hexagonal La2O3 in P-3m1, Al on La's site next to a vacancy of O, charge -1, spin 1/2, on the O site with 4 La at a mean 2.39 Å, about Cs symmetry, nucleus: La with 6 O at 2.38 to 2.84 Å, with the most spin, mean of 2 alike by PBEsol on HSE06 geometries (remark: hardly checked against measurements for such a metal; the orbital term is left out, and may be large; the isotropic part lacks core polarization) => ¹³⁹La isotropic hyperfine coupling constant 72.4 MHz, anisotropic ¹³⁹La hyperfine coupling constant b (A∥ = a + 2b) 13.3 MHz
m-hafnium(IV) oxide, Zr_{Hf}–La_{Hf} pair, charge 0, spin 1/2, about C1 symmetry, nucleus: La with 7 O at 2.24 to 2.44 Å, part of the defect, 2.36 Å from the atom with the most spin by HSE (remark: the isotropic part lacks core polarization) => ¹³⁹La isotropic hyperfine coupling constant 129 MHz, anisotropic ¹³⁹La hyperfine coupling constant b (A∥ = a + 2b) 40.7 MHz